Calculated properties

[HSE] dolomite calcium magnesium dicarbonate, Co-for-Mg substitution (Co_Mg): ε(0/+) − E_v = 1.05 eV, E_c − ε(0/+) = 6.17 eV, ε(-/0) − E_v = 5.76 eV, E_c − ε(-/0) = 1.45 eV